{"formula": "delafossite CuGaO₂", "case": "substitutional P impurity at the Ga site (PGa), with 14.3% phosphorus", "xc": "DFT (r2SCAN)", "a [Å]": 3.012, "unit-cell parameter c [Å]": 17.23, "average of the 6 shortest interatomic distances from the doping site [Å]": 2.126, "volumetric strain based on volume per atom [%]": 3.061}
{"formula": "PdGeSe₃", "sg": "No. 12", "case": "substitutional Cl impurity at the Se site (ClSe) (site 1 of 3), substituted fraction x = 1/18", "xc": "rVV10", "computed max. energy gap near E_F [eV]": 0.368, "computed E_LUMO − E_HOMO [eV]": 0.000}
{"formula": "Ca₈Pd₅AuZn₂", "sg": "No. 42", "xc": "MACE-MPA-0 (machine-learned potential)", "Hill-averaged shear modulus G_H [GPa]": 20.47, "VRH Young's modulus [GPa]": 52.85, "maximum zone-centre phonon frequency ω_max of the modelled cell [cm⁻¹]": 178.6, "Ca₄Au₃Zn–Ca₄Pd₃Zn mixing energy (Pmm2 endmembers as reference) [meV atom⁻¹]": -4.587, "Hill-averaged Poisson ratio": 0.291, "speed of sound (longitudinal, polycrystalline) [km/s]": 3.755}
{"formula": "Ti₅Ga₁₁", "sg": "No. 99", "xc": "MS-PBEl", "remark": "doubtful: it includes the strain energy of another functional's geometry", "formation energy per atom [eV per atom]": -0.5}
{"formula": "FePd₃", "sg": "No. 166", "case": "(112̄0) facet, 5.4 Å thick", "xc": "DFT-LDA", "D(E) averaged from about 0.2 eV below to about 0.2 eV above E_F [states/eV per atom]": 1.189, "spin polarization near E_F [%]": -30.73, "max. atomic spin moment m_s [μ_B]": 3.272}
{"formula": "RbMnP", "sg": "No. 129", "case": "(100) facet, 13.4 Å thick", "xc": "DFT (r2SCAN)", "remark": "doubtful", "D(E) averaged from about 0.2 eV below to about 0.2 eV above E_F [states/eV per atom]": 0.562, "spin polarization near E_F [%]": -2.90}
{"formula": "CaMgS₂", "sg": "No. 59", "xc": "hybrid DFT (HSE06)", "computed band gap [eV]": 3.0}
{"formula": "LiBa3Ru2O9", "sg": "P-3m1", "case": "neutral O vacancy (next to 2 Ru), 30-atom cell", "xc": "DFT-LDA", "D(E) averaged from about 0.4 eV below to about 0.4 eV above E_F [states/eV per atom]": 0.606}